Computed values

ordered FrMnBr₀.₅Cl₂.₅ (Amm2, No. 38), under uniaxial strain of +2.4% in the [100] direction
functional: HSE06
remark: not the ground state; without LO-TO splitting
highest zone-center phonon frequency: 259 cm⁻¹

intermetallic MoSnPb (Ima2, No. 46)
functional: r²SCAN+SOC
density of states within about 0.4 eV of the Fermi level: 0.493 states/eV per atom
energy of mixing from MoSn2 and MoPb2 in the I4/mcm structure: 16.02 meV/atom